First-principles data

[LDA] anatase-phase TiO₂ with 1 Ti replaced by Dy and 1 O replaced by F in a cell of 8 formula units, lowest in energy of the configurations sampled, Cm structure relaxed to zero stress, undistorted anatase axes a ≤ b (remark: not checked against measurements; the anatase cell is probably only metastable; the cell is polar, so this may be a frozen ferroelectric's response; includes local shifts around the defects): ionic polarization calculated from formal charges = 5.8 μC cm⁻²
[r2SCAN+rVV10] SrTiO₃ in its perovskite form, (111) film at +0.5% biaxial strain, space group Cc, pseudocubic axes a ≤ b ≤ c (remark: not checked against measurements; functionals disagree on how polar it is; the cell is polar, so this may be a frozen ferroelectric's response; its symmetry isn't settled; omits the quantum motion that keeps real SrTiO3 non-polar): ionic polarization calculated from formal charges = 11.7 μC cm⁻²
[LDA] perovskite SrTiO3 with 2 interstitial H and 1 Sr vacancy in 8 formula units, lowest arrangement found, stress-free, space group Pm, pseudocubic axes a ≤ b ≤ c (remark: not checked against measurements; the cell is polar, so this may be a frozen ferroelectric's response; omits the quantum motion that keeps real SrTiO3 non-polar; includes local shifts around the defects): ionic polarization calculated from formal charges = 17.9 μC cm⁻²
[LDA] SrTiO₃ (perovskite, 8 f.u. cell, 4 Ba in place of Sr), one quasi-random cell, (001) film at -2% biaxial strain, space group P42mc, pseudocubic axes a ≤ b (remark: not checked against measurements; for one orientation of the dopants; the cell is polar, so this may be a frozen ferroelectric's response; omits the quantum motion that keeps real SrTiO3 non-polar; includes local shifts around the defects): ionic polarization calculated from formal charges = 23.8 μC cm⁻²
[LDA] SrTiO₃ (perovskite, 4 f.u. cell, 1 Zr in place of Ti), P1 phase, (111) thin film with -2% in-plane biaxial strain, axes a_pc ≤ b_pc ≤ c_pc (remark: not checked against measurements; for one orientation of the dopants; the cell is polar, so this may be a frozen ferroelectric's response; omits the quantum motion that keeps real SrTiO3 non-polar; includes local shifts around the defects): ionic polarization calculated from formal charges = 6.1 μC cm⁻²
[LDA] TiO₂ in the rutile structure with Sr on 1 of the Ti sites and 1 O site left vacant in 16 formula units, lowest-energy configuration found, relaxed to zero stress, space group Cm, parent rutile axes with a ≤ b (remark: not checked against measurements; the rutile cell is partly reconstructed; the rutile cell can't hold a distortion that may lower it; the cell is polar, so this may be a frozen ferroelectric's response; undoped rutile TiO2 comes out much too soft; includes local shifts around the defects): ionic polarization calculated from formal charges = 13.7 μC cm⁻²
[r2SCAN+rVV10] TiO₂ in the rutile structure with Al on 1 of the Ti sites and F on 1 of the O sites in 8 formula units, (110) film with in-plane lattice fixed to SnO₂, most favorable arrangement found, P1 symmetry, a ≤ b in the ideal rutile frame (remark: not checked against measurements; the cell is polar, so this may be a frozen ferroelectric's response; undoped rutile TiO2 comes out much too soft; includes local shifts around the defects): ionic polarization calculated from formal charges = 16.9 μC cm⁻²
[PBEsol] SrTiO₃ perovskite (2 Ta_Ti + 1 Sr vacancy per 8 f.u.), lowest-energy configuration found, zero stress, space group P2, pseudocubic axes with a ≤ b ≤ c (remark: not checked against measurements; the cell is polar, so this may be a frozen ferroelectric's response; omits the quantum motion that keeps real SrTiO3 non-polar; includes local shifts around the defects): ionic polarization calculated from formal charges = 11.9 μC cm⁻²